DFT results

Crystal  Symmetry  Method  Remark  Result  expt.
Ce1 Rh2 Si1  #63  r²SCAN  the magnetic order is undecided  largest atomic magnetic moment 0.78 Bohr magnetons; magnetization 0.00 T; magnitude of the spin polarisation P at the Fermi energy 0.00 %; energy of the lowest non-ferromagnetic order relative to the ferromagnetic state -2 meV per magnetic atom  -
Al4 Fe1 Sm1  #51  r²SCAN  4f moments left out  largest atomic magnetic moment 1.47 Bohr magnetons; magnetization 0.00 T; magnitude of the spin polarisation P at the Fermi energy 0.00 %; energy of the lowest non-ferromagnetic order relative to the ferromagnetic state -45 meV per magnetic atom  -
Al1 Er1 Fe1  #38  r²SCAN  4f moments left out  largest atomic magnetic moment 2.77 Bohr magnetons; magnetization 0.15 T; magnitude of the spin polarisation P at the Fermi energy 10 %; energy of the lowest non-ferromagnetic order relative to the ferromagnetic state -10 meV per magnetic atom  Al1 Er1 Fe1 (MgZn2 type, P63/mmc): saturation moment per atom 2.11 μB
Ag1 Cr1 O4  #2  r²SCAN+U  -  largest atomic magnetic moment 0.38 Bohr magnetons; magnetization 0.00 T; energy of the lowest non-ferromagnetic order relative to the ferromagnetic state -32 meV per magnetic atom  -